formula & symmetry & system & method & remark & result \\
\hline
GeTe & R3m & polar rhombohedral structure, in compression along [2-1-10], other stresses relaxed & r2SCAN & past the first instability in r2SCAN & stored elastic energy at 14% strain in compression 111.7 meV atom⁻¹; stored elastic energy at 16% strain in compression 158.0 meV atom⁻¹; stored elastic energy at 18% strain in compression 217.4 meV atom⁻¹; stored elastic energy at 19% strain in compression 251.1 meV atom⁻¹; stored elastic energy at 19.5% strain in compression 268.1 meV atom⁻¹; stored elastic energy at 20% strain in compression 283.6 meV atom⁻¹ \\
α-cristobalite SiO$_{2}$(101) with 4.9 Q³ silanols/nm² & - & C atom (in a molecule with no bond to the surface; bonded to 3 H and C; one of 2 alike) of intact adsorbed iPrOH, coverage = 0.61/nm2 & HSE06 ΔSCF on r2SCAN+rVV10 geometries & not checked against measurements & core-level C 1s binding-energy shift relative to C bonded to 3 H and C in gaseous iPrOH, a mean over 2 such atoms 0.07 eV \\
Al(CH$_{3}$)$_{2}$Cl_ad on the IrAl(110) facet terminated by both Al and Ir and already bearing Cl adatoms at an areal density of 7.8 nm⁻² & - & lateral cell area: 1.02 nm² & rev-vdW-DF2 & this method missed its lab check on clean surfaces; the surface itself rearranges; the layer rearranges into a higher form than its reference, and a lower one may exist; an adsorbed state may be short-lived; it may split as it lands & binding energy to the surface (negative if bound) 1.06 eV; E$_{ads}$ − E$_{ads}$(clean surface), positive if weaker 2.99 eV \\
tetragonal hafnium silicate & I4$_{1}$/amd, No. 141 & boron-boron pair (B$_{Si}$–B$_{Si}$), charge -1, spin 1/2, about C1 symmetry, nucleus: O with 1 B at 1.44 Å and 2 Hf at 2.13 to 2.21 Å, 2.48 Å from the atom with the most spin & HSE06 & this charge is never the stable one & isotropic hyperfine parameter a for ¹⁷O -4.61 MHz; ¹⁷O dipolar hyperfine coupling T (A∥ = a$_{iso}$ + 2T) -8.75 MHz; ¹⁷O quadrupole coupling constant -3.75 MHz; η 0.51; Voronoi spin population of the atom 0.049 electrons; site-projected net spin of s character (PAW sphere) 0.001 electrons \\
inward diffusion of F on Ru/Si-terminated RuSi (110) (CsCl type) & - & 1.4 F nm⁻², initial state: lowest-energy site ≤ 2.15 Å deep, final state: lowest-energy site 2.15–4.3 Å deep & BEEF-vdW on rescaled rev-vdW-DF2 geometries & not checked against measurements; the shallow and deep sites lie at nearly one depth; a host atom moved far off its site; metastable, as a structure with a displaced host atom lies lower & overall ΔE‡ (no ZPE correction) 0.02 eV \\
unsaturated bond on a Si atom bonded to three O atoms, close to the interface of SiO$_{2}$ on Si(001) & - & 3.1 Å into the amorphous SiO2 from interface 1, total charge 0, reaction: Si• + HF → Si-F + H & RPBE + transition-state theory with a kT/h prefactor & one path at one site in one model; not checked against measurements & common logarithm of the forward rate coefficient in s⁻¹, with zero-point correction, at 125 °C 4.9; common logarithm of the forward rate coefficient in s⁻¹, with zero-point correction, at 400 °C 8.4 \\
bare NiAl(110) & - & ordered monolayer of the thiol C7H8S (R-SH → RS* + ½ H2, R = benzyl) & rev-vdW-DF2 & this kind of calculation missed its lab check & grafting density that minimizes the energy per molecule (candidates 3.46 and 4.33) 4.33 molecules/nm² \\
am-In$_{2}$O$_{3}$ & - & O atom (bonded to 4 In at 2.14 to 2.33 Å), quenched sample no. 5, free of defects & r2SCAN & such values missed their lab check; a learned potential made the glass & ¹⁷O NMR quadrupolar coupling parameter C_Q -1.85 MHz; quadrupole asymmetry parameter η 0.33 \\
aqueous dissociation ([Bi(NO$_{3}$)(H$_{2}$O)$_{7}$]^2+ = [Bi(NO$_{3}$)(OH)(H$_{2}$O)$_{5}$]^+ + H$_{2}$O + H^+) & - & ligand, in any protonation state: nitrate & PBE0-D3(BJ)/SMD//B3LYP-D4 with no outer waters and a literature proton hydration energy & the same calculation in ωB97M-V/SMD missed its lab check; the method's mean absolute error on like measurements is 4.1 log units & negative base-10 logarithm of the acid dissociation constant at 25 °C 0.7 \\
Ru(C6H6)(chd) adsorbed on Ru(10-15) precovered with 5.9 O per nm² & - & 1.69 nm² cell, chd: 1,3-cyclohexadiene & rev-vdW-DF2 & this method missed its lab check on clean surfaces; the layer rearranges into a higher form than its reference, and a lower one may exist; an adsorbate's ring lies on the surface, and has nearly left its metal; an adsorbed state may be short-lived; the search may have missed a lower arrangement of the layer & E$_{ads}$ − E$_{ads}$(clean surface), positive if weaker 0.83 eV \\
silicon-I & - & gallium-manganese pair (Ga$_{Si}$–Mn$_{i}$), charge +1, spin 5/2, about C3v symmetry, nucleus: Si with 4 Si at 2.34 to 2.36 Å, 4.86 Å from the atom with the most spin, mean of 3 alike & r2SCAN on HSE06 geometries & - & Voronoi spin population of the atom 0.028 electrons \\
Si(OSiH$_{3}$)(OH)$_{2}$–OSiH$_{3}$ + H2O (aqueous Si–O cleavage, SiO$_{2}$ cluster model) & - & no further explicit solvent waters, etchant at 1 M, associative pathway & ωB97M-V/C-PCM//B3LYP-D4 & this method missed its lab check & ΔG‡ at 25 °C (maximum rise in G from the reactants or any prior minimum) 141.6 kJ mol⁻¹; log10 of the pseudo-first-order Eyring rate constant per bond in s⁻¹ at 25 °C in pure water -12.0 \\
clean Ni(111) surface & - & Ti atom (in C6H18N3Ti; bonded to 3 N, and to 2 Ni of the surface) of the adsorbed product of the step Ti(NMe2)4 → Ti(NMe2)3* + NMe2*, coverage = 1.20/nm2 & r2SCAN ΔSCF on r2SCAN+rVV10 geometries & its lab check passed, but had no case like this; its calibration, in a metal, may not carry over; the product may have lower forms; less sure for a transition metal in a compound & binding energy of the Ti 2p3/2 photoemission line (zero at the Fermi level, calibrated using one measured line) 454.74 eV \\
SiN:H (Si-rich, amorphous, H content 13 at.%, model Si$_{52}$N$_{56}$H$_{16}$) & - & reaction Si-Si + H2 → Si-H + H-Si of one molecule with one Si-Si bond, at one 2.26 Å bond selected for low transition-state energy, attacked Si coordinated by 3 N and 1 Si, leaving Si by 3 N and 1 Si, its other bonds at 96°, 109° and 122° to the breaking bond & r2SCAN+rVV10 & the glass is a bond-switching model & zero-point contribution to the precursor-state energy (referenced to the gas-phase molecule and pristine glass) 0.04 eV; zero-point vibrational energy correction to the reaction energy (isolated molecule and bare glass as reactants) 0.23 eV \\
V_O + NH complex near the a-Al$_{2}$O$_{3}$/a-In$_{3}$GaZn$_{2}$O$_{8}$ interface & - & 0.4 angstroms inside the In$_{3}$GaZn$_{2}$O$_{8}$ (amorphous) from interface 1 & HSE06 & one site in one model; shallow levels aren't counted; the passivant doesn't stay bonded at the defect; includes a wider rearrangement of the stack; a more oxidized form may be more stable & equilibrium charge state for E$_{F}$ = E$_{VBM}$ of a-In$_{3}$GaZn$_{2}$O$_{8}$ 6 e \\
gaseous WCl5(NEt2) & - & name: pentachloro(diethylamido)tungsten & ωB97X-D3(BJ) & - & maximum Cl–W–N valence angle 180 deg \\
(0001) LaF$_{3}$ & - & ligand transfer F* + HCOOH → HCOO* + HF, which hands HCOO to a top La atom (originally bonded to 9 F), A = 1.33 nm² per surface cell & r2SCAN+rVV10 & - & length of the newly formed O-La bond in the product 2.53 angstrom \\
amorphous In-Ga oxide (In:Ga = 1:5) & - & O atom (bonded to 3 Ga; 3.57 Å from the defect) at interstitial H (charge -1; as H on metal; nearest metals Ga at 1.6 Å, Ga at 2.3 Å, Ga at 2.4 Å, Ga at 2.8 Å and Ga at 3.0 Å) & HSE06 on r2SCAN geometries & such values missed their lab check; a learned potential made the glass; usually not the lowest form at this charge & ¹⁷O NMR quadrupolar coupling parameter C_Q 5.17 MHz \\
HZO & Pc, No. 7 & fluorine-lanthanum pair (F$_{O}$–La$_{Zr}$), polar orthorhombic phase, Hf and Zr in alternate (001) planes, charge -1, spin 1/2, on the O site with 1 Hf and 2 Zr at a mean 2.11 Å, about C1 symmetry, nucleus: F with 1 Zr at 2.17 Å, 1 Hf at 2.18 Å and 1 La at 2.45 Å, part of the defect, 2.17 Å from the atom with the most spin & HSE06 & this charge is never the stable one; in a test radical the isotropic part was over 25% off the all-electron value & ¹⁹F isotropic hyperfine interaction A$_{iso}$ -5.31 MHz; axial component b of the fluorine-19 hyperfine interaction (A∥ = a$_{iso}$ + 2b) 10.9 MHz \\
ZrC & Fm-3m & dissolved Cd, rich limits set by the pure elements or spontaneous vacancies, ignoring other compounds & PBEsol on r2SCAN geometries & not checked against measurements & activation energy for interstitial diffusion at equilibrium under Zr-rich conditions, referenced to the most stable site 6.98 eV; activation energy for interstitial diffusion at equilibrium under C-rich conditions, referenced to the most stable site 6.01 eV \\
a-Ga-Zn-O (cation ratio Ga:Zn = 5:1) & - & Zn atom (bonded to 3 O at 1.88 to 2.00 Å), quenched sample no. 6, free of defects & r2SCAN & such values missed their lab check; a learned potential made the glass & ⁶⁷Zn C_Q 36.9 MHz; quadrupole asymmetry parameter η 0.66 \\
Si2N2O & Cmc21 & Cr on Si's site, charge -1, spin 3/2, about C1 symmetry, nucleus: Si with 1 O at 1.64 Å and 3 N at 1.69 to 1.74 Å, 2.99 Å from the atom with the most spin & PBEsol on HSE06 geometries & - & Voronoi spin population of the atom 0.013 electrons \\
monoclinic zirconia & - & scandium-titanium pair (Sc$_{Zr}$–Ti$_{Zr}$), charge 0, spin 1/2, about C1 symmetry, nucleus: Zr with 7 O at 2.04 to 2.26 Å, 2.18 Å from the atom with the most spin & HSE06 & a lower, rearranged state exists; the isotropic part is numerically unsure by about 3 MHz; the isotropic part lacks core polarization & ⁹¹Zr principal hyperfine coupling constant of smallest magnitude 9.57 MHz; ⁹¹Zr principal hyperfine coupling constant of intermediate magnitude 10.1 MHz; A(⁹¹Zr) principal value (largest in magnitude) 11.2 MHz \\
a-In-Ga-O (cation ratio In:Ga = 1:1) & - & O atom (bonded to 2 In and 2 Ga; to 2 In and 1 Ga without the defect; 2.73 Å from the defect) at interstitial H (charge -1; as H on metal; nearest metals Ga at 1.8 Å, In at 2.1 Å, In at 2.3 Å, In at 3.0 Å and Ga at 3.3 Å) & r2SCAN & such values missed their lab check; a learned potential made the glass; usually not the lowest form at this charge & ¹⁷O NMR quadrupolar coupling parameter C_Q 4.66 MHz; quadrupole asymmetry parameter η 0.30 \\